Crystal  Space group  Case  Method  Remark  Result
Ba6Mg7  #166  neutral barium vacancy (14-fold site), 26-atom simulation cell  DFT-r2SCAN  -  density of states N(E) averaged over approximately EF ± 0.4 eV 0.962 states/eV per atom
HfZn3AlGa2  #12  -  DFT-HSE06  -  density of states N(E) averaged over approximately EF ± 0.4 eV 0.235 states/eV per atom; VRH shear modulus G 52.95 GPa; E_VRH 130.8 GPa; highest Γ-point phonon frequency of the simulation cell 324.9 cm^-1; mixing energy relative to HfZn3Ga3 and HfZn3Al3 in the R-3m structure -4.434 meV/atom; Poisson's ratio (Hill) 0.235
CoPt3Ni4  #123  -  rVV10  -  density of states N(E) averaged over approximately EF ± 0.4 eV 1.434 states/eV per atom; DOS spin polarization near EF -43.26 %; maximum site-projected spin moment 1.804 μ_B
Au4In3Sb  #139  -  OFR2  doubtful  density of states N(E) averaged over approximately EF ± 0.4 eV 0.347 states/eV per atom
Hf3CrAl3Ge2  P31m  neutral Hf interstitial, 27-atom cell  DFT-HSE06  -  density of states N(E) averaged over approximately EF ± 0.4 eV 0.399 states/eV per atom
Ti2WMoS8  #25  neutral sulfur vacancy (next to 2 Ti and 1 W), 24-atom simulation cell  HSE06+D3(BJ)  -  density of states N(E) averaged over approximately EF ± 0.4 eV 0.259 states/eV per atom
MgYSn2  #123  neutral magnesium antisite on the tin site, 32-atom simulation cell  HISS  -  density of states N(E) averaged over approximately EF ± 0.4 eV 0.391 states/eV per atom
Sn6GeSi5  Pm  Sb substituting for Sn (site 3 of 6), 1 in 12  SCAN  -  density of states N(E) averaged over approximately EF ± 0.4 eV 0.212 states/eV per atom